Simulation summary

According to DFT-r2SCAN, Mn₂CuGe (P4/mmm) has a density of states N(E) averaged over approximately E_F ± 0.4 eV of 0.651 states/eV per atom, a spin polarization near E_F of -32.66 % and a highest spin magnetic moment among all atomic sites of 3.341 μB.
At the HISS level, rhodium substituting for aluminum in A15 triniobium aluminide (1 in 8) shows a density of states N(E) averaged over approximately E_F ± 0.4 eV of 0.837 states/eV per atom.
According to DFT-r2SCAN, indium substituting for molybdenum (site 3 of 3) in HfMoN₂ (P312) (1 in 9) has a density of states N(E) averaged over approximately E_F ± 0.4 eV of 0.320 states/eV per atom.
At the HISS level, ordered Si₀.₅Ge₀.₂₅Sn₀.₂₅ (R-3m) shows a density of states N(E) averaged over approximately E_F ± 0.4 eV of 0.011 states/eV per atom.
At the DFT-HSE06 level, a neutral copper vacancy in Ir₂CuAl₄ (R-3m) (49-atom cell) shows a density of states N(E) averaged over approximately E_F ± 0.4 eV of 0.224 states/eV per atom.
At the DFT-HSE06 level, germanium substituting for indium in Sc₃InS (R-3m) (1 in 7) shows a density of states N(E) averaged over approximately E_F ± 0.4 eV of 0.590 states/eV per atom.
At the AM05 level, CoPtNi3Al3 (P4mm) shows a density of states N(E) averaged over approximately E_F ± 0.4 eV of 0.715 states/eV per atom.
At the r2SCAN+D3(BJ)-ATM level, Cu₃AlS₄ (I-42m) shows a density of states N(E) averaged over approximately E_F ± 0.4 eV of 0.597 states/eV per atom.
According to HISS, V₃B₄ (C2/m) has a density of states N(E) averaged over approximately E_F ± 0.4 eV of 0.276 states/eV per atom.
At the DFT-HSE06 level, CaNi5 (P6/mmm) shows a density of states N(E) averaged over approximately E_F ± 0.4 eV of 0.447 states/eV per atom, a spin polarization near E_F of -50.53 % and a highest spin magnetic moment among all atomic sites of 0.719 μB.
At the HISS level, aluminum substituting for germanium (5-fold site) in CaZn₄Ge₃ (P4/mmm) (1 in 12) shows a density of states N(E) averaged over approximately E_F ± 0.4 eV of 0.135 states/eV per atom.
According to DFT-HSE06, Ti4C3Ge (P63/mmc) has a density of states N(E) averaged over approximately E_F ± 0.4 eV of 0.228 states/eV per atom, a polycrystalline shear modulus in the Voigt-Reuss-Hill approximation of 162.1 GPa, a Young's modulus E in the Hill approximation of 386.9 GPa, an elastic constant C11 of 437.6 GPa, an elastic constant C12 of 103.4 GPa and an elastic constant C13 of 105.2 GPa.
At the DFT-HSE06 level, antimony substituting for silicon in Co₃Si (P6₃/mmc) (1 in 6) shows a density of states N(E) averaged over approximately E_F ± 0.4 eV of 0.510 states/eV per atom.
At the DFT-PBEsol level, tungsten substituting for zirconium (next to 6 C) in Zr₈In₂C₃N₃ (P-3m1) (1 in 24) shows a density of states N(E) averaged over approximately E_F ± 0.4 eV of 0.296 states/eV per atom.
According to DFT-HSE06, Sc₄RuAg (P4/mmm) has a density of states N(E) averaged over approximately E_F ± 0.4 eV of 0.596 states/eV per atom.
According to DFT-PBEsol, Si substituting for Al in D019 YAl3 (P63/mmc) (1 in 18) has a density of states N(E) averaged over approximately E_F ± 0.4 eV of 0.302 states/eV per atom.
At the rev-vdW-DF2 level, Ta₄Pd (P-1) shows a density of states N(E) averaged over approximately E_F ± 0.4 eV of 0.859 states/eV per atom.
At the DFT (LDA) level, Ta₂PdS₆ (C2/m) shows a density of states N(E) averaged over approximately E_F ± 0.4 eV of 0.146 states/eV per atom.
At the r2SCAN+D3(BJ)-ATM level, VSe2 (P63/mmc) shows a density of states N(E) averaged over approximately E_F ± 0.4 eV of 0.491 states/eV per atom, a spin polarization near E_F of 44.16 % and a highest spin magnetic moment among all atomic sites of 1.226 μB.
At the rev-vdW-DF2 level, hafnium substituting for niobium (next to 1 C and 4 N) in AlNbCN (P3m1) (1 in 12) shows a density of states N(E) averaged over approximately E_F ± 0.4 eV of 0.179 states/eV per atom.
According to DFT-PBEsol, Au3O4 (P21/c) has a density of states N(E) averaged over approximately E_F ± 0.4 eV of 0.381 states/eV per atom.
At the rev-vdW-DF2 level, a neutral V-on-Nb antisite in NbVGe2Sb2 (P4mm) (24-atom cell) shows a density of states N(E) averaged over approximately E_F ± 0.4 eV of 0.352 states/eV per atom.
According to DFT-r2SCAN, indium substituting for gold in BaAuGe (P6₃/mmc) (1 in 8) has a density of states N(E) averaged over approximately E_F ± 0.4 eV of 0.626 states/eV per atom.
According to DFT-r2SCAN, Pd₁₅AuIn₄ (P4/mmm) has a density of states N(E) averaged over approximately E_F ± 0.4 eV of 0.761 states/eV per atom.